Computed values

SnInY (112̄0) surface [P3m1], 9.1 Å thick film
functional: TASK
electron work function: 3.30 eV

Zn₅Cd₂S₆Se [R3m], neutral sulfur vacancy (VS) (site 5 of 6), cell size N_atoms = 42
functional: hybrid DFT (HSE06)
average displacement of first-nearest-neighbor atoms away from the defect site: -0.179 Å
maximum change in position of a host atom: 0.892 Å

Mo₃P [I4̄2m]
functional: optB86b-vdW
electronic DOS in a window of about ±0.4 eV centered on the Fermi energy: 0.713 states/eV per atom

TaHf₃Se₈ [P2/m]
functional: rVV10
electronic DOS in a window of about ±0.4 eV centered on the Fermi energy: 0.304 states/eV per atom

Cr₃Nb₂Si [P6₃/mmc], neutral chromium vacancy (VCr), vs. pure elements, 36 atoms/cell
functional: hybrid DFT (HSE06)
remark: doubtful: it includes the strain energy of another functional's geometry
defect formation energy: 3.02 eV

Ga₆N₄PAs [P3m1], gallium-site iron (FeGa) (site 5 of 6), 1 in every 18 substituted
functional: hybrid DFT (HSE06)
remark: doubtful: the moment doesn't fit the electron count, so bands are partly filled on this k-mesh
calculated occupied-unoccupied gap: 0.000 eV
net spin magnetization integrated over the cell: 4 Bohr magnetons
maximum atom-resolved spin moment: 3.567 Bohr magnetons

PbSe₂ [I4/mcm]
functional: vdW-DF3-opt1
calculated occupied-unoccupied gap: 0.000 eV

AlCuPt₂ [I4/mmm], neutral copper vacancy (VCu), vs. pure elements, 32 atoms/cell
functional: r²SCAN+SOC
remark: doubtful: it includes the strain energy of another functional's geometry
defect formation energy: 0.73 eV

NiSe [R3̄m]
functional: OFR2
remark: doubtful: it includes the strain energy of another functional's geometry
ΔEf: -0.30 eV atom⁻¹
measured: NiSe (phase not stated): formation enthalpy = -74.9 kJ/mol (298 K)

AgAuS₄ [P2/c], neutral silver vacancy (VAg), vs. pure elements, 24 atoms/cell
functional: r²SCAN-L
defect formation energy: 0.84 eV

Ag4In [R-3m]
functional: HSEsol
remark: doubtful
electronic DOS in a window of about ±0.2 eV centered on the Fermi energy: 0.233 states/eV per atom

Sc₂YN₃ (100) surface [P4/nmm], 8.2 Å thick film
functional: DFT (PBEsol)
E_vac − E_CBM: 2.96 eV

Cu₃Ni₂Pt (112̄0) surface [P6̄m2], 3.9 Å thick film
functional: HISS
calculated energy gap: 0.00 eV

InTi₄SiC₂ [P6̄m2], carbon-site germanium (GeC), 1 in every 8 substituted
functional: DFT (LDA)
remark: doubtful: it includes the strain energy of another functional's geometry
ΔE_sub: 3.79 eV

Ta3Mo2Rh [Cmmm], (010) surface, 20.1 Å film
functional: DFT (PBEsol)
electronic DOS in a window of about ±0.2 eV centered on the Fermi energy: 0.711 states/eV per atom

ordered LaRh₂Ge₁.₅Si₀.₅ [P4̄m2], neutral lanthanum vacancy (VLa), vs. pure elements, 30 atoms/cell
functional: DFT (r2SCAN)
defect formation energy: 4.52 eV